According to PBEsol ΔSCF on r2SCAN+rVV10 geometries, C-type (bixbyite) Y2O3(111) without adsorbates (remark: its lab check passed, but had no case like this) has a bulk-like O 1s binding energy at about 4 Å depth (vacuum-level reference, calibrated using one measured line) of 534.05 eV.

At the r2SCAN ΔSCF on r2SCAN+rVV10 geometries level, an O atom (in C2H7InNO; bonded to H and In; accepting an H bond from O, donating an H bond to O) of the adsorbed product of the step O-In(NMe2)2* + H2O → O-In(NMe2)(OH)* + HNMe2 (earlier: In(NMe2)3 monomer binds at O-H and loses NMe2 as HNMe2) on OH-terminated amorphous InGaZnO4 (6.9 OH nm⁻²) (coverage 0.86 per nm²) (remark: its lab check passed, but had no case like this; one small patch, and a learned potential made the glass; the surface is metastable, as it has a lower form; the product may have lower forms) shows an O 1s binding energy (referenced to the vacuum level of the adsorbate-free surface, calibrated to one measured line) of 536.30 eV, a XPS chemical shift of O 1s from the substrate component of 1.75 eV, a ΔBE_initial(O 1s) vs. substrate peak of 0.65 eV and a screening component of the substrate-referenced oxygen 1s binding-energy shift of 1.10 eV.

At the PBEsol ΔSCF on r2SCAN+rVV10 geometries level, an O atom (bonded to Mo) of intact adsorbed MoO2Cl2 on bare monoclinic HfO2(001) (coverage 0.95 per nm²) (remark: its lab check passed, but had no case like this; the surface is metastable, as it has a lower form; partly dissociated, with a bond stretched by over 18%; at best metastable, as a reacted form is lower; a bond of the surface opens) shows an O 1s binding energy (referenced to the vacuum level of the adsorbate-free surface, calibrated to one measured line) of 536.43 eV and a XPS chemical shift of O 1s from the substrate component of 0.25 eV.

According to RPBE ΔSCF on r2SCAN+rVV10 geometries, an O atom (bonded to C; one of 6 alike) of gaseous hexacarbonylmolybdenum (Mo(CO)6) (isolated molecule) (remark: its lab check passed, but lacked some of these elements) has an O 1s binding energy (referenced to the vacuum level, calibrated to one measured line) of 539.57 eV and an EB(O 1s) − EB(O 1s of O bonded to 2 H in gas-phase H2O) of -0.33 eV.